With hybrid DFT (HSE06), we obtain for SrAg2PbCl6 (R-3) (-1.5% uniaxial strain along [1-100]) (remark: doubtful: the k-points may have missed a band edge, or a crossing of bands) a calculated energy band gap of 4.63 eV.